Calculated properties

Al-doped ZnSe (F-43m, 6.9×10²⁰ cm⁻³, 3.12% of Zn sites substituted), periodically repeated neutral dopants, lattice constants fixed at the undoped r2SCAN values, no SOC / HSE06 on r²SCAN geometries (remark: not checked against measurements; the sampled k-points may miss some valleys) / E_F − E_C: 1.201 eV
GaAlAs2 (P-4m2) with Se on 6.25% of the As sites (1.4×10²¹ cm⁻³), ordered alloy, periodic array of neutral dopants, at the undoped r2SCAN lattice, no spin-orbit coupling / HSE06 on r²SCAN geometries (remark: not checked against measurements; the sampled k-points may miss some valleys) / E_F − E_C: 0.494 eV
2H-MoTe2 (P63/mmc) with I on 1% of the Te sites (2.6×10²⁰ cm⁻³), bulk layered crystal, periodic array of neutral dopants, at the undoped r2SCAN+rVV10 lattice, no spin-orbit coupling / r²SCAN on r²SCAN+rVV10 geometries (remark: not checked against measurements; the sampled k-points may miss some valleys) / penetration of the Fermi level into the conduction band of the impurity-free host with as many electrons in a uniform positive background: 0.079 eV
InN (P63mc) with Ge on 2.78% of the In sites (8.9×10²⁰ cm⁻³), periodic array of neutral dopants, at the undoped r2SCAN lattice, no spin-orbit coupling / r²SCAN (remark: not checked against measurements) / Fermi level relative to the conduction band minimum in the rigid-band model of the undoped host with the same number of electrons: 1.582 eV / Fermi-level DOS of the undoped crystal in the rigid-band approximation (RBA) at the same electron density n: 1.7e+21 per eV per cm³
I-doped wurtzite CdSe (P6₃mc) with I on 2.78% of the Se sites (4.9×10²⁰ cm⁻³), ordered doping with neutral centers, lattice parameters constrained to undoped r2SCAN+rVV10 values, excluding spin-orbit coupling / HSE06 on r²SCAN geometries (remark: not checked against measurements) / Fermi level relative to the conduction band minimum in the rigid-band model of the undoped host with the same number of electrons: 1.107 eV / Fermi-level DOS of the undoped crystal in the rigid-band approximation (RBA) at the same electron density n: 1e+21 per eV per cm³
Te-doped InSb (F-43m, 9.0×10²⁰ cm⁻³, 6.25% of Sb sites substituted), ordered doping with neutral centers, lattice parameters constrained to undoped r2SCAN+rVV10 values, excluding spin-orbit coupling / HSE06 on r²SCAN geometries (remark: not checked against measurements; the sampled k-points may miss some valleys) / E_F − E_C: 1.146 eV
silicon-doped In2O3 (Ia-3) containing 4.8×10²⁰ cm⁻³ of substitutional Si_In (1.56% of that sublattice), charge-neutral periodic doping, site bonded to 6 oxygen atoms, cell fixed to the undoped r2SCAN lattice, dopant site symmetry -3, no spin-orbit interaction / LAK on r²SCAN geometries (remark: not checked against measurements; another form is close in energy, and other methods may prefer it) / Fermi level relative to the conduction band minimum in the rigid-band model of the undoped host with the same number of electrons: 0.813 eV / Fermi-level DOS of the undoped crystal in the rigid-band approximation (RBA) at the same electron density n: 1.1e+21 per eV per cm³
Zn2SnO4 (P4122) containing 7.7×10²⁰ cm⁻³ substitutional Sb on Sn sites (6.25% site fraction), periodically repeated neutral dopants, lattice constants fixed at the undoped r2SCAN values, no SOC / LAK on r²SCAN geometries (remark: not checked against measurements) / E_F − E_C: 0.935 eV
Se-doped BP (F-43m, 6.7×10²⁰ cm⁻³, 1.56% of P sites substituted), periodically repeated neutral dopants, lattice constants fixed at the undoped r2SCAN values, no SOC / TASK on r²SCAN geometries (remark: not checked against measurements) / Fermi level relative to the conduction band minimum in the rigid-band model of the undoped host with the same number of electrons: 0.199 eV / Fermi-level DOS of the undoped crystal in the rigid-band approximation (RBA) at the same electron density n: 4.9e+21 per eV per cm³
InGaZnO4 (R3m) with B on 6.25% of the Zn sites (7.7×10²⁰ cm⁻³), crystal with Ga and Zn in separate layers, periodic array of neutral dopants, at the undoped r2SCAN lattice, site symmetry m, no spin-orbit coupling / r²SCAN (remark: not checked against measurements; another form is close in energy, and other methods may prefer it) / Fermi level relative to the conduction band minimum in the rigid-band model of the undoped host with the same number of electrons: 1.000 eV / Fermi-level DOS of the undoped crystal in the rigid-band approximation (RBA) at the same electron density n: 1.5e+21 per eV per cm³
Al-doped CdTe (F-43m, 4.5×10²⁰ cm⁻³, 3.12% of Cd sites substituted), ordered doping with neutral centers, lattice parameters constrained to undoped r2SCAN+rVV10 values, excluding spin-orbit coupling / HSE06 on r²SCAN geometries (remark: not checked against measurements) / Fermi level relative to the conduction band minimum in the rigid-band model of the undoped host with the same number of electrons: 1.035 eV / Fermi-level DOS of the undoped crystal in the rigid-band approximation (RBA) at the same electron density n: 1.6e+21 per eV per cm³
InGaZnO4:Ge (R3m, 11.1% substitution on the Zn site, [Ge] = 1.4×10²¹ cm⁻³), ordered uncharged dopants of point symmetry m, crystal with separate gallium and zinc layers, r2SCAN-optimized lattice of the undoped material, spin-orbit effects ignored / LAK on r²SCAN geometries (remark: not checked against measurements) / penetration of the Fermi level into the conduction band of the impurity-free host with as many electrons in a uniform positive background: 1.855 eV
InGaZnO4:Sb (R3m, 25% substitution on the Zn site, [Sb] = 3.1×10²¹ cm⁻³), crystal with Ga and Zn on separate layers, periodic array of neutral dopants, at the pristine r2SCAN lattice, dopant site point group 1, spin-orbit coupling not included / r²SCAN (remark: not checked against measurements; the host is distorted throughout the cell; another form is close in energy, and other methods may prefer it) / Fermi level relative to the conduction band minimum in the rigid-band model of the undoped host with the same number of electrons: 1.979 eV / Fermi-level DOS of the undoped crystal in the rigid-band approximation (RBA) at the same electron density n: 3.4e+21 per eV per cm³
P-4m2 InAlP2 doped with 1.4×10²¹ cm⁻³ Si (12.5% of the In sites), chemically ordered alloy, periodic neutral impurities, r2SCAN lattice of the undoped host, spin-orbit coupling neglected / TASK on r²SCAN geometries (remark: not checked against measurements; the sampled k-points may miss some valleys) / penetration of the Fermi level into the conduction band of the impurity-free host with as many electrons in a uniform positive background: 0.306 eV
tetragonal SnO2 (P42/mnm) with 3.12% of the O atoms replaced by I (1.7×10²¹ cm⁻³), neutral dopants in periodic images, cell of undoped host at r2SCAN, C_s, no SOC / TASK on r²SCAN geometries (remark: not checked against measurements; the host is distorted throughout the cell; another form is close in energy, and other methods may prefer it) / penetration of the Fermi level into the conduction band of the impurity-free host with as many electrons in a uniform positive background: 1.505 eV
Zn2SnO4 (P4122) with Ce on 3.12% of the Zn sites (7.7×10²⁰ cm⁻³), periodic array of neutral dopants, site beside 4 O, at the undoped r2SCAN lattice, no spin-orbit coupling / LAK on r²SCAN geometries (remark: not checked against measurements; the relaxation didn't fully converge; the Fermi level is uncertain) / E_F − E_C: 0.917 eV
P6₃mc phase of GaN with 1.39% of its nitrogen atoms replaced by chlorine (6.1×10²⁰ cm⁻³), periodically repeated neutral dopants, lattice constants fixed at the undoped r2SCAN values, no SOC / TASK on r²SCAN geometries (remark: not checked against measurements) / penetration of the Fermi level into the conduction band of the impurity-free host with as many electrons in a uniform positive background: 1.334 eV
Al-doped CdTe (F-43m, 9.0×10²⁰ cm⁻³, 6.25% of Cd sites substituted), ordered doping with neutral centers, lattice parameters constrained to undoped r2SCAN+rVV10 values, excluding spin-orbit coupling / HSE06 on r²SCAN geometries (remark: not checked against measurements; the sampled k-points may miss some valleys) / E_F − E_C: 1.180 eV
Mo-doped MgZnO2 (Pmc2₁) with 3.12% of the Mg sites replaced by Mo (6.6×10²⁰ cm⁻³), ordered alloy, periodic array of neutral dopants, at the undoped r2SCAN lattice, site symmetry 1, no spin-orbit coupling / r²SCAN (remark: not checked against measurements; another form is close in energy, and other methods may prefer it) / Fermi level relative to the conduction band minimum in the rigid-band model of the undoped host with the same number of electrons: 0.752 eV / Fermi-level DOS of the undoped crystal in the rigid-band approximation (RBA) at the same electron density n: 1.6e+21 per eV per cm³
Cl-doped CdTe (F-43m, 2.3×10²⁰ cm⁻³, 1.56% of Te sites substituted), ordered doping with neutral centers, lattice parameters constrained to undoped r2SCAN+rVV10 values, excluding spin-orbit coupling / LAK on r²SCAN geometries (remark: not checked against measurements) / penetration of the Fermi level into the conduction band of the impurity-free host with as many electrons in a uniform positive background: 0.747 eV
4H-SiC (space group P6₃mc) with 1.56% of the C atoms replaced by Bi (7.6×10²⁰ cm⁻³), ordered array of neutral impurities on hexagonal (h) sites, 4 nearest-neighbor Si, pure host's r2SCAN lattice, local symmetry 3m, spin-orbit coupling neglected / r²SCAN (remark: not checked against measurements; another form is close in energy, and other methods may prefer it) / Fermi level relative to the conduction band minimum in the rigid-band model of the undoped host with the same number of electrons: 0.290 eV / Fermi-level DOS of the undoped crystal in the rigid-band approximation (RBA) at the same electron density n: 5.7e+21 per eV per cm³
anatase TiO2:Sb (I41/amd) with Sb_Ti on 3.12% of Ti sites, 9.1×10²⁰ cm⁻³, periodically repeated neutral dopants, lattice constants fixed at the undoped r2SCAN values, no SOC / r²SCAN (remark: not checked against measurements) / E_F − E_C: 0.308 eV
rutile GeO2 (P42/mnm) with Cl on 3.12% of the O sites (2.2×10²¹ cm⁻³), periodic array of neutral dopants, at the undoped r2SCAN lattice, no spin-orbit coupling / r²SCAN (remark: not checked against measurements) / E_F − E_C: 1.482 eV
Sb-doped rutile GeO2 (P42/mnm) with 6.25% of the Ge sites substituted (2.2×10²¹ cm⁻³), periodically repeated neutral dopants, lattice constants fixed at the undoped r2SCAN values, no SOC / LAK on r²SCAN geometries (remark: not checked against measurements) / Fermi level relative to the conduction band minimum in the rigid-band model of the undoped host with the same number of electrons: 1.546 eV / Fermi-level DOS of the undoped crystal in the rigid-band approximation (RBA) at the same electron density n: 3e+21 per eV per cm³
2H-MoS2 (P63/mmc) with Re on 4.17% of the Mo sites (7.7×10²⁰ cm⁻³), bulk layered crystal, periodic array of neutral dopants, at the undoped r2SCAN+rVV10 lattice, no spin-orbit coupling / TASK on r²SCAN+rVV10 geometries (remark: not checked against measurements) / Fermi level relative to the conduction band minimum in the rigid-band model of the undoped host with the same number of electrons: 0.035 eV / Fermi-level DOS of the undoped crystal in the rigid-band approximation (RBA) at the same electron density n: 1.1e+22 per eV per cm³
Hf-doped α-Ga2O3 (space group R-3c), 1.56% Hf on the Ga sublattice, 6.5×10²⁰ cm⁻³, periodically repeated neutral dopants, lattice constants fixed at the undoped r2SCAN values, no SOC / r²SCAN (remark: not checked against measurements) / Fermi level relative to the conduction band minimum in the rigid-band model of the undoped host with the same number of electrons: 0.883 eV / Fermi-level DOS of the undoped crystal in the rigid-band approximation (RBA) at the same electron density n: 1.3e+21 per eV per cm³
GaSb (F-43m) with 6.25% of the Sb atoms replaced by Te (1.1×10²¹ cm⁻³), ordered doping with neutral centers, lattice parameters constrained to undoped r2SCAN+rVV10 values, excluding spin-orbit coupling / LAK on r²SCAN geometries (remark: not checked against measurements) / Fermi level relative to the conduction band minimum in the rigid-band model of the undoped host with the same number of electrons: 0.571 eV / Fermi-level DOS of the undoped crystal in the rigid-band approximation (RBA) at the same electron density n: 6.7e+21 per eV per cm³
Cl-doped wurtzite CdSe (P6₃mc) with Cl on 2.78% of the Se sites (4.9×10²⁰ cm⁻³), ordered doping with neutral centers, lattice parameters constrained to undoped r2SCAN+rVV10 values, excluding spin-orbit coupling / r²SCAN (remark: not checked against measurements) / penetration of the Fermi level into the conduction band of the impurity-free host with as many electrons in a uniform positive background: 1.100 eV
Se-doped InSb (F-43m, 4.5×10²⁰ cm⁻³, 3.12% of Sb sites substituted), ordered doping with neutral centers, lattice parameters constrained to undoped r2SCAN+rVV10 values, excluding spin-orbit coupling / HSE06 on r²SCAN geometries (remark: not checked against measurements; the Fermi level is uncertain; the sampled k-points may miss some valleys) / E_F − E_C: 1.076 eV
InGaZnO4 (R3m) with Ti on 25% of the Zn sites (3.1×10²¹ cm⁻³), crystal with Ga and Zn in separate layers, periodic array of neutral dopants, at the undoped r2SCAN lattice, site symmetry m, no spin-orbit coupling / r²SCAN (remark: not checked against measurements; another form is close in energy, and other methods may prefer it) / penetration of the Fermi level into the conduction band of the impurity-free host with as many electrons in a uniform positive background: 1.997 eV
GaP (F-43m) with 6.25% of the Ga atoms replaced by Sn (1.5×10²¹ cm⁻³), periodically repeated neutral dopants, lattice constants fixed at the undoped r2SCAN values, no SOC / HSE06 on r²SCAN geometries (remark: not checked against measurements; the sampled k-points may miss some valleys) / E_F − E_C: 0.327 eV
InGaZnO4:La (R3m, 11.1% substitution on the Zn site, [La] = 1.4×10²¹ cm⁻³), crystal with separate Ga and Zn layers, neutral dopants in a periodic supercell, undoped r2SCAN lattice parameters, without SOC / LAK on r²SCAN geometries (remark: not checked against measurements) / Fermi level relative to the conduction band minimum in the rigid-band model of the undoped host with the same number of electrons: 1.309 eV / Fermi-level DOS of the undoped crystal in the rigid-band approximation (RBA) at the same electron density n: 2.1e+21 per eV per cm³